* KMn2AsTe in I4mm: DFT-r2SCAN maximum local moment m_max 4.05 Bohr magnetons, Js 0.00 T, FM stabilisation energy against the most favourable competing order -380 meV per magnetic atom
* LaAc₃Fe₄O₁₂ in P4₂/nmc, #137: r2SCAN+U maximum local moment m_max 3.91 Bohr magnetons, Js 0.00 T, FM stabilisation energy against the most favourable competing order -262.7 meV per magnetic atom
* Li₅Ni₃O₈ in R3̄m, #166: r2SCANh maximum local moment m_max 0.46 Bohr magnetons, Js 0.09 T, FM stabilisation energy against the most favourable competing order 18 meV per magnetic atom
* dicobalt phosphide in P4/nmm, #129: r2SCAN+rVV10 maximum local moment m_max 1.07 Bohr magnetons, Js 0.00 T, spin polarization ratio at the Fermi energy (absolute value) 0.0 %, FM stabilisation energy against the most favourable competing order -21 meV per magnetic atom
* Nb₃Fe₈Al₉ in P4/mmm, #123: DFT-r2SCAN maximum local moment m_max 2.02 Bohr magnetons, Js 0.00 T, spin polarization ratio at the Fermi energy (absolute value) 0.0 %, FM stabilisation energy against the most favourable competing order -46.2 meV per magnetic atom
* thallium manganese chloride in Imma, #74: r2SCAN+U+rVV10 maximum local moment m_max 4.44 Bohr magnetons, Js 0.00 T, FM stabilisation energy against the most favourable competing order -42 meV per magnetic atom; vs lab value: TlMnCl3 (phase not stated): ordered moment = 4.7 μB (for Mn, 77 K)
* Y2MnCo3 in P6/mmm: DFT-r2SCAN maximum local moment m_max 2.77 Bohr magnetons, Js 0.00 T, spin polarization ratio at the Fermi energy (absolute value) 0.0 %, FM stabilisation energy against the most favourable competing order -22 meV per magnetic atom
* AlWF₆ in C2/m, #12: r2SCAN+U maximum local moment m_max 1.50 Bohr magnetons, Js 0.35 T
* Co4NiPd in Amm2: DFT-r2SCAN maximum local moment m_max 2.00 Bohr magnetons, Js 1.42 T, spin polarization ratio at the Fermi energy (absolute value) 54 %, FM stabilisation energy against the most favourable competing order 162 meV per magnetic atom
* NaGdF4 in P3: DFT-PBE maximum local moment m_max 6.85 Bohr magnetons, Js 0.35 T, FM stabilisation energy against the most favourable competing order 0.0 meV per magnetic atom
* NaMn₂O₄ in Pmmn, #59: r2SCAN+U maximum local moment m_max 3.31 Bohr magnetons, Js 0.00 T, FM stabilisation energy against the most favourable competing order -18 meV per magnetic atom
* hollandite-type KCr₄O₈: DFT-PBEsol maximum local moment m_max 1.83 Bohr magnetons, Js 0.76 T, spin polarization ratio at the Fermi energy (absolute value) 100 %, FM stabilisation energy against the most favourable competing order 15 meV per magnetic atom; vs lab value: saturation moment per atom = 0.68 μB
* Co₂H₃ in C2/m, #12: DFT-r2SCAN maximum local moment m_max 1.45 Bohr magnetons, Js 0.00 T, FM stabilisation energy against the most favourable competing order -119 meV per magnetic atom
* ScCr₂Al₄ in I4/mmm, #139: DFT-r2SCAN maximum local moment m_max 2.83 Bohr magnetons, Js 0.00 T, spin polarization ratio at the Fermi energy (absolute value) 0.0 %, FM stabilisation energy against the most favourable competing order -242 meV per magnetic atom
* Gd₃CoRh₂Sn₃ in P6̄2m, #189: DFT-r2SCAN maximum local moment m_max 7.09 Bohr magnetons, Js 1.38 T, spin polarization ratio at the Fermi energy (absolute value) 7 %, FM stabilisation energy against the most favourable competing order 5 meV per magnetic atom
* VTcI6 in Fdd2: r2SCAN+rVV10 maximum local moment m_max 2.36 Bohr magnetons, Js 0.00 T, FM stabilisation energy against the most favourable competing order -153.9 meV per magnetic atom
* LiMn₄N₅ in I4/m, #87: DFT-r2SCAN maximum local moment m_max 2.95 Bohr magnetons, Js 0.00 T, spin polarization ratio at the Fermi energy (absolute value) 0.0 %, FM stabilisation energy against the most favourable competing order -70 meV per magnetic atom
* CuTiCl₂F₄ in I4̄m2, #119: r2SCAN+U (remark: the magnetic order is undecided) maximum local moment m_max 0.58 Bohr magnetons, Js 0.08 T, spin polarization ratio at the Fermi energy (absolute value) 77 %, FM stabilisation energy against the most favourable competing order 0.0 meV per magnetic atom
* NaNiInF₆ in P4₂nm, #102: r2SCAN+U (remark: the magnetic order is undecided) maximum local moment m_max 1.76 Bohr magnetons, Js 0.20 T, FM stabilisation energy against the most favourable competing order 0.0 meV per magnetic atom
* YFeCo in P4/nmm, #129: DFT-PBE maximum local moment m_max 2.30 Bohr magnetons, Js 0.67 T, spin polarization ratio at the Fermi energy (absolute value) 44 %, FM stabilisation energy against the most favourable competing order 0.0 meV per magnetic atom
* Li₂Fe₂MoO₅ in P1̄, #2: r2SCAN+U maximum local moment m_max 3.43 Bohr magnetons, Js 0.00 T, FM stabilisation energy against the most favourable competing order -45 meV per magnetic atom
* RbAg₂EuTe₄ in P4mm, #99: r2SCAN+rVV10 (remark: the magnetic order is undecided) maximum local moment m_max 6.82 Bohr magnetons, Js 0.33 T, spin polarization ratio at the Fermi energy (absolute value) 82 %, FM stabilisation energy against the most favourable competing order 0.0 meV per magnetic atom
* La₂CrMoO₆ in I4/m, #87: DFT-PBE maximum local moment m_max 2.07 Bohr magnetons, Js 0.00 T
* MnRhIr in Pnma, #62: DFT-r2SCAN maximum local moment m_max 3.55 Bohr magnetons, Js 0.00 T, spin polarization ratio at the Fermi energy (absolute value) 0.0 %, FM stabilisation energy against the most favourable competing order -165 meV per magnetic atom